Calculated properties

Q: What does r2SCAN+rVV10 give for CaZrSi$_{2}$O$_{7}$ (space group C2, no. 5)?
A: The G-modulus is 66 GPa and the Young's modulus of elasticity is 172 GPa.

Q: What does r2SCAN+rVV10 give for RhTe (space group P63/mmc)?
A: The G-modulus is 40 GPa and the Young's modulus of elasticity is 111 GPa.

Task: estimate the r2SCAN meta-GGA result for Cr$_{2}$UO$_{6}$ (space group P-31m, no. 162).
Answer: G-modulus 87 GPa and Young's modulus of elasticity 231 GPa

Task: estimate the r2SCAN meta-GGA result for HgTh$_{2}$N$_{2}$ (space group I4/mmm, no. 139).
Answer: G-modulus 33 GPa and Young's modulus of elasticity 88 GPa

Q: What does r2SCAN meta-GGA give for RbSH (space group P2$_{1}$/m, no. 11)?
A: The G-modulus is 6 GPa and the Young's modulus of elasticity is 15 GPa.

Task: estimate the r2SCAN meta-GGA result for ThRh$_{4}$Zn$_{3}$ (space group R-3m, no. 166).
Answer: G-modulus 36 GPa and Young's modulus of elasticity 101 GPa

Q: What does r2SCAN+rVV10 give for SrPtSn (space group Pnma, no. 62)?
A: The G-modulus is 33 GPa and the Young's modulus of elasticity is 86 GPa.

Q: What does r2SCAN meta-GGA give for LiGaGe (space group P6$_{3}$mc, no. 186)?
A: The G-modulus is 47 GPa and the Young's modulus of elasticity is 113 GPa.